{"formula": "tetragonal Ga2In4PdLa", "sg": "P4/mmm, #123", "case": "neutral interstitial O atom, 32-atom cell", "xc": "r2SCAN+D3(BJ)", "density of states within about 0.4 eV of the Fermi level [states/eV per atom]": 0.277}
{"formula": "rhombohedral SnIn2MnO6", "sg": "R-3, #148", "xc": "r2SCAN", "remark": "not the ground state", "density of states within about 0.4 eV of the Fermi level [states/eV per atom]": 0.135, "spin polarisation near the Fermi level [%]": 98.73, "largest spin moment on one atom [μB]": 4.405}
{"formula": "monoclinic Al8HfSc3", "sg": "Cm, #8", "xc": "MS-PBEl", "density of states within about 0.4 eV of the Fermi level [states/eV per atom]": 0.457}
{"formula": "Y3Ni8Ag", "sg": "Cm", "xc": "HSEsol", "density of states within about 0.4 eV of the Fermi level [states/eV per atom]": 0.520}
{"formula": "monoclinic La4B2N5", "sg": "C2/m, #12", "xc": "rSCAN", "density of states within about 0.4 eV of the Fermi level [states/eV per atom]": 0.112}
{"formula": "Pt2Al3", "sg": "P-3m1", "case": "Zr substituting for Al (6-fold site), 1 in 18", "xc": "MVS", "density of states within about 0.4 eV of the Fermi level [states/eV per atom]": 0.222}
{"formula": "cubic Pt7Ge", "sg": "Fm-3m, #225", "case": "neutral Ge vacancy, 32-atom cell", "xc": "WC", "density of states within about 0.4 eV of the Fermi level [states/eV per atom]": 1.032}
{"formula": "Sr2Zn4GaSn3", "sg": "P-4m2", "case": "Bi substituting for Sn (4-fold site), 1 in 12", "xc": "PBEsol", "density of states within about 0.4 eV of the Fermi level [states/eV per atom]": 0.246}